{"compound": "corundum (aluminum oxide)", "system": "F_O-Cl_O pair, charge +1, spin 1/2, about C1 symmetry, nucleus: Cl with 4 Al at 2.17 to 2.30 Å, part of the defect, 3.86 Å from the atom with the most spin", "method": "DD-PBE0 on HSE06 geometries", "remark": "this charge is never the stable one", "quadrupole coupling eQVzz/h of ³⁵Cl [MHz]": 15.4, "net spin on the atom (in its Voronoi cell) [electrons]": 0.023}
{"compound": "4H-SiC", "space_group": "P63mc", "system": "Cl on C's site next to P on Si's site, 4H polytype, charge -1, spin 1/2, on the hexagonal site of C and the quasi-cubic site of Si, about C1 symmetry, nucleus: Cl with 2 Si at 2.11 to 2.41 Å, part of the defect, 2.41 Å from the atom with the most spin", "method": "PBEsol on HSE06 geometries", "quadrupole coupling eQVzz/h of ³⁵Cl [MHz]": -23.0, "net spin on the atom (in its Voronoi cell) [electrons]": 0.020}
{"compound": "monoclinic zirconium dioxide", "system": "Cl_O-Al_Zr pair, charge +1, spin 1/2, on the O site with 3 Zr at a mean 2.09 Å, about C1 symmetry, nucleus: Cl with 1 Al at 2.31 Å, 2 Zr at 2.52 to 2.55 Å and 1 O at 2.63 Å, part of the defect, 2.63 Å from the atom with the most spin", "method": "r2SCAN on HSE06 geometries", "remark": "this charge is never the stable one", "quadrupole coupling eQVzz/h of ³⁵Cl [MHz]": 17.3, "net spin on the atom (in its Voronoi cell) [electrons]": 0.058}